DFT results

Compound & Case & Method & Remark & Result \\
\hline
α-cristobalite SiO2(101) with 4.9 single silanols per nm² & etch step (*CH2)SiF2(CH3) + HF(g) → *CH3 + SiF3(CH3)(g) (HF breaking the last Si-C back bond), 1.63 nm² cell & HSE06-D3(BJ)//r2SCAN+rVV10 with a ωB97M-V cluster correction & not checked against measurements & E_ads = E(surface + reactant) − E(surface) − E(reactant) -0.60 eV; reaction energy from separated reactants to separated products -1.10 eV; energy of the adsorbed products relative to the separated reactants -1.48 eV; desorption energy of the gas-phase product 0.38 eV \\
Si(100)-(2×1):Cl with one Cl per dimer atom & etch step (*Si)2CCl2 + HCl(g) → (*Si)CHCl2 + *SiCl (HCl breaking the C-Si back bond; once the site has reacted with 1 Cl2; C in place of the reacting Si atom), cell area 1.18 nm² & RPBE//r2SCAN+rVV10 & not checked against measurements; includes the strain of a crowded layer & E_ads = E(surface + reactant) − E(surface) − E(reactant) 0.07 eV; E(product) − E(separated reactants) 0.32 eV \\